A neutral boron-site vacancy (V_{B}) in calcite-type indium orthoborate (40-atom cell, from the pure elements) was studied in SevenNet-0 (machine-learned potential), where its defect formation enthalpy ΔHf equals 10.2 eV. Titanium replacing tantalum (Ti_{Ta}) in cubic CaTaFe4 (F-43m) (1 in 4) was studied in DFT (PBEsol) (remark: doubtful), where its ΔE_sub equals -0.4 eV.